Simulation summary

Q: What does transition-state theory on optB88-vdW//r2SCAN+rVV10 give for the reaction C3H9Si* + H2 → C3H10Si + H* at a full inhibitor layer of (dimethylamino)trimethylsilane (bound by SiMe3(NMe2) + H* → SiC3H9* + C2H7N; 2.5 per nm²) on a-HfO₂ (6.7 OH/nm²) (1.19 nm² cell, gas at 10 Pa) (remark: r2SCAN+rVV10 missed its lab check on layers' densities and losses; one patch of a glass that a learned potential made; with estimated vibrations)?
A: The log10 of the site-normalized net reaction rate in s⁻¹ at 150 °C, with competing channels neglected is -26.9, the log10 of the site-normalized net reaction rate in s⁻¹ at 250 °C, with competing channels neglected is -21.4, the log10 of the site-normalized net reaction rate in s⁻¹ at 350 °C, with competing channels neglected is -17.6 and the log10 of the site-normalized net reaction rate in s⁻¹ at 450 °C, with competing channels neglected is -14.9.

Task: estimate the r2SCAN result for an O atom (bonded to 4 In; 3.62 Å from the defect) at an O vacancy holding two H (charge 0; as two H on metals; the missing O was bonded to 3 In; nearest metals In at 1.9 Å, In at 2.1 Å, In at 2.1 Å, In at 3.7 Å and In at 3.7 Å) in amorphous In-Ga-O with In:Ga = 3:1 (remark: not checked against measurements; a learned potential made the glass; with the core hole its sign may differ).
Answer: initial-state contribution to the O 1s binding energy shift from the average over O atoms in the defect-free film 0.45 eV and initial-state contribution to the O 1s binding energy shift, referenced to the same atom with no defect present 0.04 eV

Q: What does LDA give for a superlattice of alternating (111) layers of perovskite SrTiO₃ and CaTiO₃ (2 and 2 cation planes in turn, stress-free, space group P-1, pseudocubic axes a ≤ b ≤ c, single domain at 0 K and fixed strain) (remark: the same calculation in r2SCAN+rVV10 missed its lab check; functionals disagree on whether it's polar; omits the quantum motion that keeps real SrTiO3 non-polar)?
A: The secant permittivity along the layer normal between ±1 MV/cm is 207, the dielectric polarisation induced along the layer normal by a 1 MV cm⁻¹ field is 18.20 μC cm⁻² and the energy storage density at 1 MV/cm perpendicular to the layers is 7.45 J/cm³.

Q: What does r2SCAN+rVV10 give for the etch step (*Ge)2(*SiH)Ge(OH) + H2O(g) → (*Ge)(*SiH)Ge(OH)2 + *GeH (H2O breaking the Ge-Ge back bond) on (2×1) Si₀.₅Ge₀.₅(100) with one hydrogen atom chemisorbed on each atom of the surface dimers (1.22 nm² cell) (remark: one random arrangement of the alloy)?
A: The zero-point energy correction to the barrier relative to the adsorbed reactant is -0.11 eV, the ZPE(TS) − ZPE(separated reactants) is -0.04 eV, the ΔZPE_ads (before reaction) is 0.07 eV and the zero-point vibrational energy (ZPVE) contribution to the reaction energy from isolated reactants to product is 0.00 eV.

Q: What does B2GP-PLYP-D3(BJ)//ωB97X-D3(BJ) give for the gas-phase dissociative electron attachment e⁻ + InH2(hmds) → InH2⁻ + hmds (hmds: bis(trimethylsilyl)amido) (remark: not checked against measurements)?
A: The thermodynamic energy threshold E_thr at 0 K is 2.36 eV.

Task: estimate the HSE06 result for near-interface oxygen vacancy in a-Al₂O₃/a-InGaZnO₄ (5.1 Å into the amorphous Al2O3 from interface 1, at a site bonded to 4 Al) (remark: one site in one model; one charge is only metastable; this method missed its lab check; includes rebonding).
Answer: vertical transition level relative to the a-InGaZnO₄ valence band maximum, q = 0 → +1 1.58 eV, relaxation energy after the vertical transition from charge 0 to +1 1.74 eV and ΔQ between the relaxed geometries of charge states +1 and 0 4.1 amu^½ Å

Q: What does optB88-vdW//rev-vdW-DF2 give for *MoO₂Cl₂ → *MoOCl₂ + *O on Mo(110) predosed with chlorine to 8.0 atoms nm⁻² (1.12 nm² cell) (remark: the same calculation in rev-vdW-DF2 missed its lab check on clean surfaces' barriers; the saddle has no imaginary mode on a rigid slab; the layer rearranges into a higher form than its reference, and a lower one may exist)?
A: The apparent activation barrier, referenced to the gas-phase reactant is -0.67 eV and the change in transition-state energy from the clean surface, with both energies relative to the gas is 4.05 eV.

Task: estimate the HSE06 on r2SCAN geometries result for the perfect screw dislocation in aluminium antimonide [F-43m, no. 216] (Burgers vector 1/2⟨110⟩, line along ⟨110⟩, core structure: glide set, reconstructed with a double period, dipole array with cores 21 Å apart) (remark: the same calculation in r2SCAN missed its lab check; the lowest core is split in two, so its energy depends on the cell).
Answer: dislocation core energy difference from the r2SCAN lowest-energy core reconstruction 0.047 eV/Å

Task: estimate the r2SCAN result for interstitial O at the Σ11 (113)[1-10] symmetric tilt grain boundary in L12 Al3Sc (0.9 solute atoms per nm²) (remark: not checked against measurements).
Answer: segregation energy at the most favorable site relative to the corresponding bulk Al₃Sc site, negative if segregating -1.13 eV

Q: What does TASK on r2SCAN geometries give for 3C-SiC (F-43m) with As on 0.926% of the C sites (4.5×10²⁰ cm⁻³) (periodic array of neutral dopants, at the undoped r2SCAN lattice, no spin-orbit coupling) (remark: not checked against measurements)?
A: The EF relative to the CB edge (undoped host, rigid bands, equal number of added electrons) is 0.324 eV and the density of states at the Fermi energy for a rigid-band model of the pristine host with equal electron density is 2.2e+21 per eV per cm³.

Task: estimate the rev-vdW-DF2 result for SiBr(CH₃)₂(ads) on W(110) (remark: some starts fell apart, so it may be short-lived).
Answer: net QTAIM charge on the adsorbate -0.45 e, adsorption-induced work function shift Δφ for a surface area of 1.14 nm² per adsorbate -0.38 eV and upper end of the adsorbate's harmonic vibrational spectrum 3016 cm^-1

Q: What does r2SCAN give for a free-standing 1.26 nm diameter [110] nanowire of MoSi2 [I4/mmm] (42 atoms per repeat, as Mo14Si28) (remark: magnetic here, unlike the bulk, perhaps spuriously)?
A: The average change in bond distances from the unrelaxed bulk cut to the optimized geometry is -1.0 % and the greatest width of the nanowire between atomic centres is 12.2 Å.

Task: estimate the PBEsol result for a 6-atom Ag cluster on bare GaN(10-10) (unreacted with the surface) (remark: the same calculation in r2SCAN+rVV10 missed its lab check; a larger cell may hold a lower, longer shape).
Answer: energy of the heaped or upright form less the flat-lying form -0.16 eV

Q: What does scalar-relativistic r2SCAN give for the selenium–antimony neutral-atom pair in isolation (lowest electronic state found, relative to the separate atoms) (remark: not checked against measurements)?
A: The interaction potential at an internuclear distance of 2.2 Å is -2.999 eV.

Task: estimate the rev-vdW-DF2//r2SCAN+rVV10 result for the reaction AlMe3 → AlMe2* + Me* (AlMe3 = trimethylaluminium) at a full inhibitor layer of butanethiol (bound by BuSH → C4H9S* + ½ H2; 6.1 per nm²), less one molecule per cell, on clean Cu(111) (1.48 nm² cell) (remark: not checked against measurements; from a constrained structure, not a true saddle; the top may be a constrained point on the way into the layer).
Answer: apparent barrier (transition state vs. separated reactants) 0.18 eV, ΔE‡ (from the adsorbed state) 0.49 eV and change in transition-state energy on inhibition, inhibited minus uninhibited, most favourable site on each surface 0.74 eV

Task: estimate the ωB97M-V//ωB97X-D3(BJ) result for gaseous Co(NO) (name: nitrosylcobalt) (remark: spin-contaminated).
Answer: Co 3d character of the added electron's orbital in the geometry-optimised anion 88 %, Co 4s character of the added electron's orbital in the geometry-optimised anion 6 %, N 2p character of the added electron's orbital in the geometry-optimised anion 4 % and r_rms of the extra electron's orbital in the relaxed anion 1.0 Å

Task: estimate the HSE06 on r2SCAN geometries result for a Zn atom (bonded to 4 O; 2.59 Å from the defect) at an O vacancy holding one H (charge -1; as H on metal; the missing O was bonded to 2 In and 2 Zn; nearest metals Zn at 1.8 Å, In at 2.0 Å, Zn at 2.3 Å, In at 2.7 Å and In at 3.7 Å) in amorphous In-Ga-Zn oxide (In:Ga:Zn = 5:1:6) (remark: such values missed their lab check; a learned potential made the glass; it may ionize in a larger cell; metals trap two of the electrons, and in HSE06 such forms are almost never as stable as charge +1).
Answer: ⁶⁷Zn quadrupole coupling constant (C_Q) 21.4 MHz

Task: estimate the r2SCAN+rVV10 result for InMe3 adsorbed on bare cubic TaN(100), distorted (coverage 0.65 per nm², intact) (remark: this method missed its lab check; the thin slab distorts; the surface is metastable, as it has a lower form; at best metastable, as a reacted form is lower in r2SCAN+rVV10).
Answer: binding energy to the surface (negative if bound) -1.67 eV

Task: estimate the PBEsol result for rock-salt NbC [Fm-3m] (remark: not checked against measurements).
Answer: squared free-carrier (Drude) plasma energy 57.5 eV²

Task: estimate the RPBE//rev-vdW-DF2 result for C6* (chain) → CCCCC* + C* on Al-terminated Al₃Ti(110) (chain-C6: a chain of bare carbon atoms) (remark: not checked against measurements).
Answer: ΔrE for separately adsorbed species 0.45 eV

Task: estimate the r2SCAN with a full core hole result for an O atom (neighbours Ga at 1.90 Å (which has 4 O), Zn at 1.99 Å (4 O), In at 2.13 Å (6 O), In at 2.20 Å (6 O)) in amorphous indium gallium zinc oxide with an atomic ratio of In:Ga:Zn = 1:2:1 (defect-free, quenched sample 4, 1 eV broadening, energy scale calibrated to ZnO's measured peak) (remark: such values missed their lab check; a learned potential made the glass).
Answer: E_onset (O K-edge, σ = 0.25 Mb) 532.75 eV, E_centroid (O K-edge XAS, 528–548 eV) 538.59 eV, O K-edge XAS peak position (1st of 2 peaks) 534.7 eV and O K-edge absorption peak energy (2nd of 2 peaks) 538.2 eV

Q: What does r2SCAN give for substitutional Mg on Ti sites at the (011) twin boundary of C54-TiSi₂ (one solute atom per 1.13 nm², with a the shortest axis and c the longest) (remark: not checked against measurements)?
A: The minimum segregation energy over all sites, relative to a substitutional site in bulk TiSi₂ (negative if bound) is -0.70 eV.

Q: What does transition-state theory on optB88-vdW//r2SCAN+rVV10 give for the reaction Ru(EtCp)2 → C14H17Ru* + H* (by C-H scission, on the surface's metal atoms; Ru(EtCp)2 = bis(ethylcyclopentadienyl)ruthenium) at a full inhibitor layer of CF3COOH (bound by CF3COOH → C2O2F3* + ½ H2; 5.6 per nm²) on clean TiN(100) (1.78 nm² cell, gas at 10 Pa) (remark: not checked against measurements; from a constrained structure, not a true saddle; with estimated vibrations)?
A: The Arrhenius activation energy of the surface reaction starting from the adsorbed state at 250 °C is 4.17 eV, the log10[k(250 °C)/s⁻¹] for the adsorbed precursor state reacting is -26.7 and the log10 of the probability of reaction per gas-surface collision at 250 °C is -36.1.

Q: What does ωB97M-V//ωB97X-D3(BJ) give for gaseous BiI3 (name: bismuth triiodide)?
A: The Bi 6p character of the added electron's orbital in the geometry-optimised anion is 70 %, the I 5p character of the added electron's orbital in the geometry-optimised anion is 27 % and the r_rms of the extra electron's orbital in the relaxed anion is 2.3 Å.